Simulation summary

Q: What does r²SCAN give for interstitial O near the β-Ga2O3(-201)/a-Al2O3 interface (0.7 Å into the β-Ga2O3 from interface 1, bonded to 3 Ga at charge +1, bonded to 3 Ga at charge -2) (remark: one site in one model; the defect moves or rebonds away from this site; the same calculation in HSE06 missed its lab check)?
A: The transition level above valence band of β-Ga2O3 (+1/0) is 0.53 eV.